Simulation summary

compound & space group & case & theory & remark & result \\
\hline
Al$_2$GaScN$_4$ & #25 & ε$_{biax}$ = +4.5% in the (001) plane, all other strains zero & PET-OMat-S (machine-learned potential) & - & energy relative to the unstrained cell 50.38 meV/atom; mean in-plane stress, positive in tension 13.82 GPa \\
TeOBr$_2$I$_2$ & #12 & - & HSE06 hybrid DFT & doubtful: it includes the strain energy of another functional's geometry & formation energy -0.16 eV/atom \\
NbSi$_3$CGe$_3$ & #160 & - & MS-PBEl & - & calculated band gap 0.00 eV \\
CrSc$_2$N$_3$ & #139 & - & r2SCAN+SOC & not the ground state & density of states within about 0.2 eV of the Fermi level 0.071 states/eV per atom; largest spin moment on one atom 2.810 μB; largest orbital moment on one atom, in size 0.029 μB \\
LiBiO2 & C2/c & - & r2SCAN meta-GGA & without LO-TO splitting & highest zone-center phonon 577 cm-1 \\
ordered YIn$_{1.5}$Al$_{1.5}$ & #47 & - & MACE-MPA-0 (machine-learned potential) & - & bulk modulus 59 GPa \\
PbMgSSe & #187 & - & rVV10 & - & calculated band gap 0.78 eV \\
Ti4Cd3Hg & I4/mmm & - & DFT (PBEsol) & without LO-TO splitting & highest zone-center phonon 225 cm-1 \\
BaPb3Se4 & Cmmm & - & HSE06 hybrid DFT & - & calculated smallest direct gap 1.294 eV \\
ZnCu$_4$Sc & #216 & - & DFT (PBEsol) & - & lowest optical phonon at the zone centre (negative if imaginary) 95.45 cm⁻¹ \\
K$_2$HOCl & #11 & - & PBEsol+D3(BJ) & doubtful & hole mass (harmonic mean over directions) 3.128 m_e \\
Ge5Si3 & P-43m & - & GFN1-xTB (tight binding) & - & volume 23.4 Å³/atom \\
IrSr$_2$H$_5$ & #107 & +1.2% strain applied along the [001] axis & PBEsol+D3(BJ) & - & lowest optical phonon at the zone centre (negative if imaginary) 120.2 cm⁻¹ \\
Ni$_2$CoPtGe$_2$ & #99 & - & HSE06 hybrid DFT & - & calculated band gap 0.00 eV \\
Zn2CdAl3Bi3Te3 & Cm & - & HSE06 hybrid DFT & - & electron effective mass 0.05 m_e \\
W$_3$Mn$_3$Si$_2$ & #155 & - & DFT (PBEsol) & - & bulk modulus 285 GPa \\